Formula, System, Theory, Remark, Thermochemical threshold energy at 0 K [eV]
gas-phase dissociative ionization e⁻ + W(NtBu)(NMe2) → W(NMe2) + NtBu⁺ (rearranged) + 2 e⁻, -, r2SCAN-D4//ωB97X-D3(BJ), not checked against measurements; a ground state's spin is unsure, 11.44
dissociative electron attachment to gas-phase TaCl3Br2 yielding Br⁻ and TaCl3Br, -, B2GP-PLYP-D3(BJ)//ωB97X-D3(BJ), not checked against measurements, -0.14
the gas-phase dissociative electron attachment e⁻ + NbBr3 → NbBr2⁻ + Br, -, CCSD(T)//ωB97X-D3(BJ), not checked against measurements; a ground state's spin is unsure, 2.00
the gas-phase dissociative ionization e⁻ + SnH(vinyl) → SnH + C2H3⁺ + 2 e⁻, -, PBE0-D3(BJ)//ωB97X-D3(BJ), not checked against measurements, 11.36
electron-impact cracking of NiOF gas to NiO⁺ + F + 2e⁻, -, CCSD(T)//ωB97X-D3(BJ), not checked against measurements; some of this molecule's thresholds have a large triples correction, 13.76
dissociative electron attachment to gas-phase ScH2(OH) yielding H⁻ and ScH(OH), -, B2GP-PLYP-D3(BJ)//ωB97X-D3(BJ), not checked against measurements, 2.51
gas-phase dissociative ionization e⁻ + GaMe(O2CH) → GaMe + O2CH⁺ (rearranged) + 2 e⁻, -, CCSD(T)//ωB97X-D3(BJ), not checked against measurements, 10.68
dissociative electron attachment to gas-phase InHI2 yielding H⁻ and InI2, -, B2GP-PLYP-D3(BJ)//ωB97X-D3(BJ), not checked against measurements, 2.03
dissociative electron capture by gaseous InClI to give InI⁻ and atomic chlorine, -, r2SCAN-D4//ωB97X-D3(BJ), not checked against measurements, 1.44
gas-phase dissociative electron attachment e⁻ + MnCpF → MnCp + F⁻, -, r2SCAN-D4//ωB97X-D3(BJ), not checked against measurements, 2.10
gas-phase dissociative attachment (e + Ni(O2CH)2 → O2CH⁻ + Ni(O2CH)), -, B2GP-PLYP-D3(BJ)//ωB97X-D3(BJ), not checked against measurements; a ground state's spin is unsure, 0.30
gas-phase dissociative electron attachment e⁻ + Hacnac → CH3NHC(CH3)CHCO⁻ + CH3, parent molecule: 4-methylamino-3-penten-2-one, r2SCAN-D4//ωB97X-D3(BJ), not checked against measurements; a ground state's spin is unsure, 3.53